Computed values

According to r²SCANh, Cs3In2I7 in I4/mmm has a heat of formation of -1.23 eV/atom.

According to r2SCAN, hafnium tantalum nitride (Hf3Ta3N) in Fd-3m, #227 has a heat of formation of -0.50 eV/atom.

According to r²SCAN+rVV10, CrAg8Sb7S8 in P1, #1 has a heat of formation of -0.09 eV/atom.

At the HSE06+D3 level, HgAg2SI2 in Cmc21, #36 shows a heat of formation of -0.27 eV/atom.

At the r2SCAN level, Rh3BSb in P63/mmc shows a heat of formation of -0.40 eV/atom.

According to PBEsol, YZr3N4 in Pm-3m has a heat of formation of -1.89 eV/atom.

At the r²SCAN+rVV10 level, Sm4O4Se3 in Amm2 shows a heat of formation of -3.11 eV/atom.

According to r²SCAN+rVV10, CuBaSiTe3 in Pc, #7 has a heat of formation of -0.79 eV/atom.